First-principles data

Task: estimate the r2SCAN meta-GGA result for an O atom (bonded to 2 In and 1 Zn; to 2 In and 2 Zn without the defect; 3.64 Å from the defect) at an O vacancy (charge +2; the missing O was bonded to 2 Ga and 1 Zn; nearest metals Ga at 1.7 Å, Zn at 1.9 Å, Ga at 1.9 Å, Zn at 3.3 Å and In at 3.3 Å) in amorphous In-Ga-Zn oxide (In:Ga:Zn = 1:1:2) (remark: such values missed their lab check; a learned potential made the glass; the structure isn't a minimum in HSE06; includes a lasting rearrangement of the glass).
Answer: NQCC C_Q for ¹⁷O 3.85 MHz and η (EFG) 0.67

Task: estimate the HSE06 on r²SCAN geometries result for an O atom (bonded to 3 In and 1 Zn; 3.63 Å from the defect) at interstitial H (charge +1; as a hydroxyl; nearest metals Zn at 2.5 Å, In at 2.6 Å, In at 2.6 Å, In at 2.7 Å and Ga at 2.9 Å) in a-InGaZnO4 at a low density of 5.53 g/cm³ (remark: such values missed their lab check; a learned potential made the glass).
Answer: NQCC C_Q for ¹⁷O -3.07 MHz

Q: What does r²SCAN with semicore states give for an O atom (bonded to 1 In, 1 Ga and 1 Zn at 1.80 to 2.11 Å) in non-crystalline In–Ga–Zn oxide with [In]:[Ga]:[Zn] = 1:3:6 (defect-free quenched configuration #1) (remark: such values missed their lab check; a learned potential made the glass)?
A: The NQCC C_Q for ¹⁷O is 5.73 MHz.

Task: estimate the HSE06 on r²SCAN geometries result for an O atom (bonded to 1 Ga and 3 Zn; 2.86 Å from the defect) at an O vacancy (charge +2; the missing O was bonded to 1 In and 3 Zn; nearest metals Zn at 1.9 Å, Zn at 2.1 Å, In at 2.2 Å, Zn at 2.5 Å and Zn at 3.6 Å) in non-crystalline In–Ga–Zn oxide with [In]:[Ga]:[Zn] = 1:1:4 (remark: such values missed their lab check; a learned potential made the glass; the sign means little, as η is near 1).
Answer: NQCC C_Q for ¹⁷O 3.07 MHz